Calculated properties

crystal; theory; interfacial energy [J/m²]
Ni3B/Si(001) interface; r2SCAN; 0.08
ScIr2/Si(110) interface; r2SCAN; -0.63
TiS on β-Ga2O3(010); r2SCAN; -0.03
ZrNi/4H-SiC(0001) interface; r2SCAN; 1.27